Calculated properties

[DFT (r2SCAN)] tetragonal Hf₄NbC₄ (No. 87), (001) face, outermost layer Hf₄NbC₄, subsurface Hf₄NbC₄: surface energy = 1.9 J/m²
[DFT (r2SCAN)] orthorhombic MgNb₂O₄ (No. 57), (010) face, outermost layer a half-occupied layer of Mg, subsurface 2 O, 2 Nb, 2 O, Mg and 2 O, from the bulk band edges: ionization potential = 2.1 eV
[DFT (r2SCAN)] Ba3Si2B6O16 (P-1), self-trapped hole: trapping energy = 1.07 eV, level above valence band = 2.49 eV, distortion energy = 1.42 eV
[r2SCAN+rVV10 with HSE06 band edges] tetragonal silver aluminium telluride (AgAlTe₂) (No. 122), Te interstitial (Teᵢ), in the growth regime where the defect forms most readily (remark: further charges may be stable): formation energy with Fermi level at valence band top (charge +2) = 1.64 eV, formation energy with Fermi level at valence band top (charge +1) = 1.70 eV, formation energy with Fermi level at valence band top (charge 0) = 2.03 eV, formation energy with Fermi level at valence band top (charge -1) = 3.91 eV, formation energy with Fermi level at valence band top (charge -2) = 5.62 eV
[r2SCAN+rVV10] Sr6Bi2PN (P21/c), (10-1) surface, ending in Sr over Sr and Sr, from the bulk band edges: electron affinity = 1.4 eV
[DFT (r2SCAN)] monoclinic BiMoO₄F (No. 12), (001) face, outermost layer O, subsurface Mo: surface energy = 0.4 J/m²
[DFT (r2SCAN)] La2SiO5 (P21/c), neutral La vacancy, site 4e at 0.01 0.12 0.23, La-rich: defect formation energy = 12.9 eV
[r2SCAN+U] BaMo₀.₂Sn₀.₈(PO₄)₂ (No. 12), disordered solid solution: mixing energy = 0.3 meV/atom, interaction parameter = 0.019 eV per shared site, density = 4.30 g/cm³, volume above Vegard's law = 0.0 %